tetragonal Ta4N5 in I4/m was studied in r2SCAN+rVV10, where its volume equals 11.1 Å³/atom. orthorhombic ordered Ba0.5Ca0.5F2 in Cmc21 was studied in r2SCAN+rVV10, where its static dielectric constant equals 9.1.